DFT results

With RPBE, we obtain for the intrinsic stacking fault on (1 1 1) with displacement vector 1/6[1 1 -2] in fcc Ir (remark: not checked against measurements) a stacking fault energy of 0.359 J/m².
Calculations on the I2 stacking fault on (0 0 0 1) with displacement vector 1/3[1 0 -1 0] in hcp Ru with GGA-PBEsol (remark: not checked against measurements) yield a stacking fault energy of 0.664 J/m².
With GGA-PBEsol, we obtain for the stacking fault on (1 1 0) with displacement vector 1/4[1 -1 1] in C11b MoSi2 (remark: not checked against measurements) a stacking fault energy of 0.293 J/m².